According to PET-OMat-S (machine-learned potential), LuNi6Se8 (Fm-3m, cubic) has a G_VRH of 15.32 GPa, a VRH Young's modulus of 42.87 GPa, a C11 of 91.13 GPa, a C12 of 60.14 GPa, a C44 of 15.21 GPa and a ν_H of 0.399.
At the DFT (r2SCAN) level, MnWB (P4/mbm) (remark: doubtful) shows a G_VRH of 158.6 GPa, a VRH Young's modulus of 392.3 GPa, a C11 of 466.4 GPa, a C12 of 126.6 GPa, a C13 of 150.9 GPa and a C33 of 446.0 GPa.
According to rigid-ion Morse (force field), BaZnGe2O6 (R-3, rhombohedral) has a G_VRH of 41.92 GPa, a VRH Young's modulus of 109.3 GPa, a C11 of 269.1 GPa, a C12 of 90.40 GPa, a C13 of 21.12 GPa and a C33 of 120.6 GPa.
At the PET-OMat-S (machine-learned potential) level, VNi2Ge (I4/mmm) shows a G_VRH of 46.42 GPa, a VRH Young's modulus of 128.6 GPa, a C11 of 237.8 GPa, a C12 of 171.2 GPa, a C13 of 159.5 GPa and a C33 of 226.5 GPa.
According to MACE-MPA-0 (machine-learned potential), Hg4S3Se (P-4m2) has a G_VRH of 13.92 GPa, a VRH Young's modulus of 37.94 GPa, a C11 of 70.97 GPa, a C12 of 24.60 GPa, a C13 of 41.45 GPa and a C33 of 57.79 GPa.
At the PET-MAD-S 1.6 (machine-learned potential) level, HfPd2Cu (P4/mmm, tetragonal) shows a G_VRH of 67.12 GPa, a VRH Young's modulus of 176.4 GPa, a C11 of 228.0 GPa, a C12 of 122.8 GPa, a C13 of 123.6 GPa and a C33 of 228.9 GPa.
At the DFT (LDA) level, Hg2STe (I-42d, tetragonal) shows a G_VRH of 14.89 GPa, a VRH Young's modulus of 41.33 GPa, a C11 of 71.42 GPa, a C33 of 73.14 GPa, a C44 of 23.00 GPa and an aggregate shear-wave velocity V_S of 1.360 km/s.
At the PET-MAD-S 1.6 (machine-learned potential) level, MgCd4Zn3Te8 (P3m1, trigonal) shows a G_VRH of 14.80 GPa, a VRH Young's modulus of 39.51 GPa, a C11 of 60.92 GPa, a C12 of 30.25 GPa, a C13 of 25.93 GPa and a C33 of 74.49 GPa.
According to MACE-MPA-0 (machine-learned potential), YSc2In2N5 (C2/c, monoclinic) has a G_VRH of 107.6 GPa, a VRH Young's modulus of 267.5 GPa, a maximum phonon frequency at Γ (simulation cell) of 571.4 cm-1, a ΔE vs. Imm2 order of -13.46 meV atom⁻¹, a ν_H of 0.243 and a polycrystalline longitudinal sound velocity of 7.142 km/s.
At the PET-MAD-S 1.6 (machine-learned potential) level, SrAgSn (P-62m) shows a G_VRH of 19.90 GPa, a VRH Young's modulus of 51.65 GPa, a C11 of 65.22 GPa, a C12 of 25.00 GPa, a C13 of 35.62 GPa and a C33 of 60.98 GPa.
At the MACE-MPA-0 (machine-learned potential) level, Al6Sn5 (R-3c, rhombohedral) shows a G_VRH of 10.57 GPa, a VRH Young's modulus of 29.56 GPa, a C11 of 62.77 GPa, a C12 of 36.59 GPa, a C13 of 40.66 GPa and a C33 of 78.48 GPa.
At the MACE-MPA-0 (machine-learned potential) level, PbMnZnF6 (P312, trigonal) shows a G_VRH of 25.69 GPa, a VRH Young's modulus of 68.23 GPa, a C11 of 105.6 GPa, a C12 of 56.05 GPa, a C13 of 51.25 GPa and a C33 of 76.78 GPa.
At the EAM (force field) level, Fe3Co2Pt6Ni (Amm2, orthorhombic) shows a G_VRH of 58.92 GPa, a VRH Young's modulus of 162.3 GPa, a ν_H of 0.377, a polycrystalline longitudinal sound velocity of 4.267 km/s, an aggregate shear-wave velocity V_S of 1.897 km/s and a Θ_D (elastic) of 272.4 K.
According to SevenNet-l3i5 (machine-learned potential), NdIrSb (I41md, tetragonal) has a G_VRH of 12.62 GPa, a VRH Young's modulus of 36.31 GPa, a C11 of 108.8 GPa, a C12 of 77.24 GPa, a C13 of 96.91 GPa and a C33 of 178.5 GPa.
At the SevenNet-l3i5 (machine-learned potential) level, GaBP2 (P3m1, trigonal) shows a G_VRH of 50.29 GPa, a VRH Young's modulus of 128.0 GPa, a C11 of 134.2 GPa, a C12 of 47.61 GPa, a C13 of 62.84 GPa and a C33 of 283.5 GPa.
According to PET-OMat-S (machine-learned potential), Mo3Rh2Ni (P-6m2, hexagonal) has a G_VRH of 59.69 GPa, a VRH Young's modulus of 164.6 GPa, a C11 of 280.5 GPa, a C12 of 224.3 GPa, a C13 of 161.2 GPa and a C33 of 386.5 GPa.